{"compound": "Ta at the Σ9 (114)[1-10] symmetric tilt grain boundary in bcc Mo", "system": "1.19 solute atoms per nm²", "method": "r2SCAN", "remark": "this method missed its lab check", "min. E_seg, E(most stable segregation site) − E(most stable site in bulk Mo) [eV]": -0.40}